Simulation summary

With RPBE//r2SCAN+rVV10, we obtain for the removal of one surface atom as NF3(g) on ZrN(100), initially unterminated, after 7.2 N/nm² were exchanged for 3 F each (0.84 nm² supercell) (remark: not checked against measurements; a rebuilt layer, which a real surface needn't reach; an upper bound; its electronic state is in doubt) a removal energy (at the easiest site found, with any ligands taken from the surface) of 16.02 eV. With HSE06//r2SCAN+rVV10, we obtain for the removal of one surface atom as SiBr(g) on 4H-SiC(11-20) with 3.7 HBr nm⁻² adsorbed on the initially clean surface (1.07 nm² supercell) (remark: not checked against measurements; an upper bound) a removal energy (at the easiest site found, with any ligands taken from the surface) of 7.44 eV.